PET-MAD-S 1.6+D3(BJ) (machine-learned potential) predicts that GaBr (Cmcm) (remark: doubtful: it relaxed to a cell whose proportions differ from the given one's by over 8%) has a largest normal-mode wavenumber at the simulation cell's Brillouin-zone center of 334.6 1/cm. DFT-PBEsol predicts that orthorhombic AsB4P2Sb (Amm2, no. 38) (under an applied pressure of 5 GPa) has a calculated bandgap energy of 0.43 eV. PET-MAD-S 1.6 (machine-learned potential) gives hexagonal BrCl2Rb (P6_3/mmc, no. 194) an elastic constant C11 of 11.86 GPa, an elastic constant C12 of 7.03 GPa, an elastic constant C13 of 8.49 GPa, an elastic constant C33 of 15.74 GPa and an elastic constant C44 of -2.14 GPa. Experiment gives unstrained ZnGeAs2 (chalcopyrite, I-42d) a band gap of 1.15 eV (300 K). mTASK predicts that chalcopyrite ZnGeAs2 (I-42d) (+3.6% biaxial strain in the (110) plane) has a calculated bandgap energy of 0.53 eV.